First-principles data

Crystal	Case	Theory	Remark	Result
an isolated pair of neutral Fe and Hg atoms	lowest electronic state found, relative to the separate atoms	scalar-relativistic LDA	not checked against measurements	energy relative to the separated atoms at R = 0.8 Å 442.0 eV; energy relative to the separated atoms at R = 0.9 Å 267.9 eV; energy relative to the separated atoms at R = 1 Å 168.4 eV; energy relative to the separated atoms at R = 1.1 Å 108.5 eV; energy relative to the separated atoms at R = 1.2 Å 70.51 eV; energy relative to the separated atoms at R = 1.3 Å 46.20 eV
wet-etch step in which aqueous H$_{2}$PO$_{4}$⁻ breaks the Sn-O bond of the SnO$_{2}$ cluster model Sn(OH)$_{3}$-OSn(OH)$_{3}$	extra explicit waters: 3, etchant: 1 M, path: new group binds to the metal first	ωB97M-V/SMD//B3LYP-D4	this method missed its lab check; the metal has fewer neighbors than in many solids, so may react far more easily than its film; the metal may hold too few waters; ωB97M-V's barriers on metals are below measured ones; forms with a further bridge, which can be much lower, were left out	overall free-energy barrier ΔG‡ (25 °C, largest climb from the reactants or any earlier minimum) 40.5 kJ/mol; base-10 logarithm of the per-bond Eyring rate in s⁻¹ at 25 °C and an etchant concentration of 1 mol L⁻¹ 5.7
gaseous Ti(SH)4	name: tetrakis(sulfanyl)titanium	ωB97X-D3(BJ)	-	ZPE correction 0.997 eV
Mg/Hf co-substituted wurtzite AlN with cation-site fractions of 8.33% Mg and 8.33% Hf	(0001) film, equibiaxial strain +1%, one SQS realization, cell contents Al$_{40}$Mg$_{4}$Hf$_{4}$N$_{48}$	r2SCAN+rVV10	-	average Bader charge of Al 2.50 e; average Bader charge of Mg 1.70 e; average Bader charge of Hf 2.34 e; average Bader charge of N -2.42 e